Compound; Symmetry; System; Method; Remark; Result
amorphous oxide with a metal composition of In:Ga:Zn = 3:2:1; -; "O atom (bonded to 2 Ga and 2 Zn; 3.91 Å from the defect) at an O vacancy with one H 2.3 Å away (charge -1; as H on metal; the missing O was bonded to 2 In and 2 Ga; the metals nearest to the vacant site are In at 1.8 Å, Ga at 2.2 Å, In at 2.4 Å, Ga at 2.4 Å and In at 2.8 Å)"; HSE06 on r2SCAN geometries; "such values missed their lab check; a learned potential made the glass; metals trap two of the electrons, and in HSE06 such forms are almost never as stable as charge +1"; C_Q (e²qQ/h) of ¹⁷O 2.33 MHz
alpha-alumina; R-3c, #167; cobalt at an interstitial site (Co_{i}), charge +1, spin 1, about S6 symmetry, nucleus: O with 4 Al at 1.85 to 1.98 Å, 4.64 Å from the atom with the most spin, mean of 6 alike; r2SCAN on HSE06 geometries; -; "e²qQ/h for ¹⁷O 2.27 MHz; local spin population from Voronoi analysis 0.001 electrons"
wurtzite aluminum nitride; P63mc, #186; complex formed by a calcium-for-aluminum substitution and the nitrogen vacancy (CaAl–VN), charge -1, spin 1/2, about C1 symmetry, nucleus: Ca with 4 N at 2.20 to 2.95 Å, part of the defect, 2.94 Å from the atom with the most spin; DD-PBE0 on HSE06 geometries; -; "quadrupole coupling constant e²qQ/h of ⁴³Ca 1.44 MHz; local spin population from Voronoi analysis 0.138 electrons"
an N vacancy with added F near the interface of h-BN on monolayer WSe2; -; 1.9 Å into the h-BN from interface 1; HSE06+D3(BJ); "one site in one model; a metastable level; includes a wider rearrangement of the stack; this method missed its lab check"; thermodynamic charge transition level ε(+2/+1) relative to the valence band maximum of monolayer WSe2 0.56 eV
an O vacancy with added H near the interface of amorphous La2O3 on amorphous SiO2; -; 2.4 Å into the amorphous La2O3 from interface 1; HISS; "one site in one model; the glass itself may hold the carrier; the same calculation in HSE06 missed its lab check"; trap energy ET − EV for the +1/0 transition, with respect to the a-La2O3 valence band 4.58 eV
molybdenum; Im-3m, #229; Si-F pair (Si on Mo's site and F off-centre on a vacant Mo site), supercell size: 108 sites; DFT (r2SCAN); "this method missed its lab check on indium's pairs in Cu and Ag; may include binding to the vacancy beside F"; Eb of the most stable configuration found (Eb > 0 for attraction) 0.322 eV
c-Ge (Fd-3m) at a substitutional Cd doping level of 6.8×10²⁰ cm⁻³ (atomic fraction 1.56%); -; periodic dopants in the neutral charge state, undoped r2SCAN lattice vectors, spin-orbit effects omitted, bottom of the conduction band taken at L; HSE06 on r2SCAN geometries; "this method missed its lab check; the band edge that is followed isn't the host's outermost in this method"; calculated Eg(doped) − Eg(undoped), taken between host-like band edges -0.256 eV
Al3Ru2; I4/mmm, #139; Os2Al3-type phase, under pure shear stress on (010) along [100]; DFT (r2SCAN); past the first instability in r2SCAN; "shortest interatomic distance d(Ru–Al) at the highest stress for pairs that were neighbours before straining 2.35 Å; maximum Ru–Al bond length at peak stress (bonds as defined in the unstrained crystal) 3.02 Å; shortest Al–Al bond length at peak stress among bonds present in the unstrained crystal 2.51 Å; d_max(Al–Al) at peak stress over the neighbour pairs of the undeformed lattice 3.45 Å; shortest Ru–Ru bond length at peak stress among bonds present in the unstrained crystal 3.07 Å; d_max(Ru–Ru) at peak stress over the neighbour pairs of the undeformed lattice 3.07 Å"
OH-terminated α-cristobalite SiO2(101) with 4.9 single Si-OH groups per nm²; -; band of the O-H stretch of hydrogen-bonded OH bonded to Hf and Si (one mode per cell) at the reacting site before the step O-HfBr3* + H2S → O-HfBr2(SH)* + HBr (earlier: HfBr4 binds at O-H and loses Br as HBr), cell area 1.6 nm²; rev-vdW-DF2; such values missed their lab check in r2SCAN+rVV10; harmonic frequency ω 3368 1/cm
osmium monosilicide; Pm-3m, #221; free-standing 0.42 nm thick (110) film, 2-layer slab; DFT (r2SCAN); -; separation of atomic planes 1 and 2 from the top after relaxation 2.031 Å
GaN(10-10) fully covered with Ga-NH2 and N-H groups (one NH2 per top Ga, one H per top N); -; "Ga atom (in CH5GaN; bonded to N and C, and to 2 N of the surface) of the adsorbed product of the step N-GaMe2* + NH3 → N-GaMe(NH2)* + CH4 (earlier: GaMe3 binds at N-H and loses Me as CH4), 1.01 nm⁻² coverage"; HSE06 ΔSCF on r2SCAN+rVV10 geometries; "its lab check passed, but had no case like this; the product may have lower forms"; Ga 2p3/2 binding energy shift relative to the substrate peak 0.05 eV
amorphous Ta2O5 film with TiN(001) top and bottom electrodes and 5.2 × 10¹⁴ cm⁻² of extra oxygen; -; "Ta atom (bonded to 1 N at 1.88 Å and 4 O at 1.90 to 2.04 Å; bonded to the added N; 3.8 Å into the amorphous Ta2O5 from the electrode's outer plane) at N on O's site (2.0 Å into the amorphous Ta2O5 from the electrode's outer plane) in a stack"; PBEsol ΔSCF on r2SCAN geometries; "atoms' shifts narrowly missed their lab check; one small model of the interface; the shift's zero is unsure by a few tenths of an eV"; "Ta 4f core-level shift relative to the mean binding energy 3 to 5.5 Å from the metal in defect-free amorphous Ta2O5 -0.68 eV; Ta 4f binding energy shift due to initial-state effects, taking as reference the mean line 3 to 5.5 Å from the metal in the defect-free amorphous Ta2O5 layer -0.40 eV; final-state contribution to the Ta 4f core-level shift relative to the average line 3 to 5.5 Å from the metal in defect-free amorphous Ta2O5 -0.28 eV"
Cu; Fm-3m; Zn-F pair (Zn on Cu's site and F on Cu's site), 108-site supercell, 2.64 Å apart, on lattice sites 2.53 Å apart, sharing 2 host neighbours; DFT (r2SCAN); -; "change in relaxation volume upon pair formation 0.0 Å³; greatest distance moved by a host atom 0.07 Å; Bader charge on Zn 0.32 e; minimum Zn-Cu distance 2.53 Å; off-center displacement of Zn 0.01 Å; Bader charge on F -0.76 e"
reaction Ru(dmbd)(CO)3* → Ru(CO)3* + dmbd* on Al-terminated RuAl(100) precovered with 16.1 H per nm²; -; 1.61 nm² cell, dmbd: 2,3-dimethylbutadiene; RPBE//rev-vdW-DF2; DFT didn't follow the whole path; "forward activation barrier from the adsorbed reactant 0.31 eV; transition-state level on the energy profile, with the gas-phase reactant as zero 0.09 eV"
3C-silicon carbide; -; iron-for-silicon substitution (FeSi), 3C polytype, charge 0, spin 2, about C3v symmetry, nucleus: C with 4 Si at 1.88 to 1.89 Å, 4.76 Å from the atom with the most spin, mean of 6 alike; PBEsol on HSE06 geometries; may be spin-contaminated; "¹³C Fermi contact term a 3.48 MHz; ¹³C anisotropic hyperfine parameter b (A∥ = a + 2b) 0.57 MHz; local spin population from Voronoi analysis 0.018 electrons"
monoclinic HfO2; P21/c; Si on Hf's site next to W on Hf's site, in its lowest form at each charge; DD-r2SCAN; not checked against measurements; "trap level Et − Ev (+2/+1) 3.52 eV; pressure coefficient of the (+2/+1) charge transition level with respect to the valence band edge 17 meV/GPa; pressure coefficient of the (+2/+1) transition level relative to the conduction band, as depth below the CBM -9 meV/GPa"
Ir(CH2CHCH2)3* → Ir(CH2CHCH2)2(CH2CCH2)* + H* on Ir(111) already carrying 3.1 × 10¹⁴ CH2CHCH2/cm²; -; surface cell area 1.61 nm²; harmonic transition-state theory on RPBE//rev-vdW-DF2; "any barrier to entering the layer is left out; may be too fast, as any rise to the separated fragments isn't counted"; log10(sr) at 300 °C, with sr the reactive sticking coefficient without blocking by the layer -27.8
fourth transition state in the aqueous cleavage of the Si-O bond of SiF-O at a corner of the prism Si6O9, on the edge between its two triangles, whose other corners bear H (a cluster model of SiO2) by acid hydrolysis with H3O⁺; -; "3 further explicit waters, etchant at 1 mol/L, associative path; at this point: Si-O breaks"; B3LYP-D4/C-PCM; a structure keeps a stray imaginary mode; "Si–O_LG distance (LG: leaving group) 2.385 Å; unsigned wavenumber of the imaginary mode 52 1/cm"
otherwise hydrogen-covered germanium (111) surface; -; reaction F* + H* → HF(g) (recombinative desorption) at two neighbouring top atoms (Ge-F and Sn-H), 1.25 nm² surface cell; rev-vdW-DF2//r2SCAN+rVV10; r2SCAN+rVV10 missed its lab check on barriers; "reaction barrier 1.27 eV; reverse barrier from the adsorbed products 0.36 eV; energetic span of the reaction path, desorption included (largest rise from any state to a later one) 1.27 eV"
Pt/ML-MoS2 (single adatom) at 3% biaxial tension; -; -; transition-state theory on HSE06//r2SCAN+rVV10 with r2SCAN+rVV10's prefactor; the same calculation in r2SCAN+rVV10 missed its lab check on barriers; "jump rate per path along the easiest diffusion direction at 25 °C 14 s⁻¹; jump rate per path along the easiest diffusion direction at 100 °C 2400 s⁻¹; jump rate per path along the easiest diffusion direction at 250 °C 880000 s⁻¹; jump rate per path along the easiest diffusion direction at 400 °C 2.3e+07 s⁻¹"
the aqueous oxidation of the Si-Si bond of SiH3-SiH3 (a cluster model of silicon) by H2O2; -; no further explicit waters, etchant at 1 mol/L, one-step oxidation; ωB97M-V/SMD//B3LYP-D4; this method missed its lab check; "Gibbs free energy barrier at 25 °C (largest rise from the reactants or any preceding minimum) 159.9 kJ/mol; log10 of the Eyring rate constant per bond (s⁻¹) at 25 °C and 1 M etchant -15.2; log_10 of the per-bond second-order Eyring rate constant (M⁻¹ s⁻¹) at 25 °C in the dilute limit -15.2"
diamond(111), with one H on each top C atom, after adsorbing 9.1 O per nm²; -; 0.88 nm² surface cell; r2SCAN+rVV10; from a provisional projection; "⟨ICOHP⟩ of intact C–C back bonds, before modification, surface C sites taking up 1 added O -10.78 eV; ⟨ICOHP⟩ of intact C–C backbonds, after modification, surface C with 1 added O -10.73 eV"
TiO2 in the rutile structure with Ti partially replaced by Zn and Ta (4 and 8, respectively, in 12 formula units); -; most stable configuration found, fully relaxed, P42/mnm symmetry, ideal rutile axes, a ≤ b; PBEsol on r2SCAN+rVV10 geometries; not checked against measurements; "⟨Z*aa⟩ of O -2.81 e; average Born effective charge of O along the b axis -2.81 e; average Born effective charge of O along the c axis -3.10 e"
gaseous SbH(NEtMe)2; -; name: bis(ethylmethylamido)hydridoantimony; G0W0@ωB97X-D3(BJ)//ωB97X-D3(BJ); not checked against measurements; "BE of occupied level 8 (levels counted from the highest, degeneracies grouped) 13.7 eV; BE of occupied level 9 (levels counted from the highest, degeneracies grouped) 14.1 eV; BE of occupied level 10 (levels counted from the highest, degeneracies grouped) 14.7 eV; BE of occupied level 11 (levels counted from the highest, degeneracies grouped) 15.1 eV; BE of occupied level 12 (levels counted from the highest, degeneracies grouped) 15.6 eV; BE of occupied level 13 (levels counted from the highest, degeneracies grouped) 16.1 eV"
the reaction RhO(hfac)* → Rh(hfac)* + O* on Rh(211); -; hfac: hexafluoroacetylacetonate; r2SCAN+rVV10//rev-vdW-DF2; "the same calculation in rev-vdW-DF2 missed its lab check; the slab's lower magnetic state isn't used"; forward activation barrier from the adsorbed reactant 0.59 eV
bare Pt(111) substrate; -; ordered monolayer of the carboxylic acid C12H22O2 (R-COOH → RCOO* + ½ H2, R = undec-10-enyl), 3.75 molecules/nm², 1 per cell; optB88-vdW on rev-vdW-DF2 geometries; "this kind of calculation missed its lab check; such changes were mostly too negative; noisy by about 0.05 eV"; work function change upon coating -1.64 eV
amorphous In-Ga-Zn oxide (In:Ga:Zn = 1:2:1); -; "O atom (bonded to 3 Ga; to 3 Ga and 1 Zn without the defect; 3.85 Å from the defect) at an O vacancy with one H 3.3 Å away (charge -1; as H on metal; the missing O was bonded to 2 Ga and 1 Zn; the metals nearest to the vacant site are In at 1.5 Å, Ga at 1.8 Å, Zn at 2.1 Å, In at 3.2 Å and Ga at 3.3 Å)"; DFT (r2SCAN); "such values missed their lab check; a learned potential made the glass; metals trap two of the electrons, and in HSE06 such forms are almost never as stable as charge +1"; "C_Q (e²qQ/h) of ¹⁷O 3.88 MHz; ηQ 0.03"
rhombohedral lanthanum aluminate; -; complex formed by a nitrogen-for-oxygen substitution and a silicon-for-aluminum substitution (NO–SiAl), lowest formation energy configuration for each q; DD-r2SCAN; "rough, as the host's stress is far from linear; not checked against measurements"; "lowest principal elastic dipole moment at charge 0 (positive sign: defect expands the lattice) -5.9 eV; P2 (q = 0), elastic dipole tensor eigenvalue with P1 ≤ P2 ≤ P3 (positive for expansion) -4.5 eV; largest principal value of the elastic dipole tensor in charge state 0 (positive for lattice expansion) -0.8 eV"
amorphous GeSe2; -; reaction Ge-Se + HF → Ge-F + H-Se of one molecule with one Ge-Se bond, at one 2.41 Å bond picked as typical, with the attacked Ge bonded to 4 Se, and the leaving Se to 2 Ge at an angle of 103° to the bond; transition-state theory on r2SCAN+rVV10; "not checked against measurements; a learned potential made the glass; rough, as the saddle's unstable mode wasn't resolved; a higher saddle may lie on the way; no tunnelling or back reaction"; "log₁₀ A (pre-exponential factor A in s⁻¹, with zero-point correction, 25 °C) 13.3; base-10 logarithm of the unimolecular rate constant in s⁻¹ for reaction of the pre-reactive complex at 400 °C 3.4; log₁₀ A (pre-exponential factor A in s⁻¹, with zero-point correction, 400 °C) 12.7; base-10 logarithm of the unimolecular rate constant in s⁻¹ for reaction of the pre-reactive complex at 900 °C 7.2; log₁₀ A (pre-exponential factor A in s⁻¹, with zero-point correction, 900 °C) 12.6"
formation of [VO(C6H5O7)(OH)(H2O)]⁻ and H2O from [VO2(OH)2]⁻ and C6H8O7 in aqueous media; -; ligand, in any protonation state: citrate; PBE0-D3(BJ)/SMD//B3LYP-D4 with 12 explicit outer waters; not checked against measurements, and ωB97M-V/SMD's mean absolute error on binding constants is 2.5 log units; log_10 K (25 °C) 0.4
elementary step Al(CH2CHCH2)Cl2* + * → AlCl2* + CH2CHCH2* on Al-terminated NiAl(100); -; -; optB88-vdW//rev-vdW-DF2; the same calculation in rev-vdW-DF2 missed its lab check; "forward activation barrier from the adsorbed reactant 0.14 eV; transition-state level on the energy profile, with the gas-phase reactant as zero -3.19 eV"
the reactant complex of the gas-phase protolysis MoBr4 + (CH3)3CNH2 → Mo((CH3)3CNH)Br3 + HBr; -; triplet; ωB97X-D3(BJ); -; "S_rel (298 K, 1 bar, separated reactants as zero) -168.3 J/(mol K); Hirshfeld fragment charge (first reactant) -0.18 e; sum of atomic spin populations over the first reactant 1.96"